MACE-MPA-0 (machine-learned potential) predicts that the (101) surface of BaRu2P2 (I4/mmm) (11.4 Å film) has a surface energy of 1.28 J/m².

r²SCAN gives the (11-20) surface of PdAg3 (P-6m2) (8.4 Å film) a surface energy of 1.23 J/m².

r2SCAN+rVV10 gives a Mo₂Ta₃(010) slab (Fmmm, no. 69) (thickness t = 6.9 Å) (remark: doubtful: it includes the strain energy of another functional's geometry) a surface energy of 3.03 J/m².

PBEsol gives a Pb₃S₂Se(110) slab (I4/mmm, no. 139) (thickness t = 9.1 Å) (remark: doubtful: it includes the strain energy of another functional's geometry) a surface energy of 0.32 J/m².

PBEsol gives an Al₃Ga₂P₂As₃(100) slab (Imm2, no. 44) (thickness t = 4.0 Å) a surface energy of 0.67 J/m².

PBE predicts that an ordered In₀.₄Al₀.₆As(100) slab (I-4m2, no. 119) (thickness t = 8.3 Å) (remark: doubtful: it includes the strain energy of another functional's geometry) has a surface energy of 0.58 J/m².

r²SCAN predicts that a Te(111) slab (Pm-3m, no. 221) (thickness t = 14.5 Å) (remark: doubtful: it includes the strain energy of another functional's geometry) has a surface energy of 0.32 J/m².

r²SCAN predicts that a ZnMgSSe(11-20) slab (P3m1, no. 156) (thickness t = 6.0 Å) has a surface energy of 0.46 J/m².

r²SCAN predicts that a VNbO₅(010) slab (Cm, no. 8) (thickness t = 9.2 Å) has a surface energy of 0.71 J/m².

PET-OMat-S (machine-learned potential) gives the (100) surface of BaHfTe3 (Pnma) (8.0 Å film) a surface energy of 0.26 J/m².

PET-OMat-S (machine-learned potential) gives a RhRu(11-20) slab (R-3m, no. 166) (thickness t = 8.0 Å) a surface energy of 2.58 J/m².

revPBE gives a WP₂(010) slab (Cmc2₁, no. 36) (thickness t = 11.1 Å) (remark: doubtful: it includes the strain energy of another functional's geometry) a surface energy of 1.30 J/m².

PW91 gives the (110) surface of chalcopyrite ZnSiP2 (I-42d) (9.6 Å film) (remark: doubtful: it includes the strain energy of another functional's geometry) a surface energy of 0.83 J/m².

PBEsol gives a WHfN₂(11-20) slab (P-6m2, no. 187) (thickness t = 4.4 Å) a surface energy of 2.83 J/m².

r2SCAN+rVV10 gives the (001) surface of YbSi (Cmcm) (7.7 Å film) (remark: doubtful: it includes the strain energy of another functional's geometry) a surface energy of 1.17 J/m².

LDA gives a CaCN₂(11-20) slab (R-3m, no. 166) (thickness t = 9.3 Å) (remark: doubtful: it includes the strain energy of another functional's geometry) a surface energy of 0.76 J/m².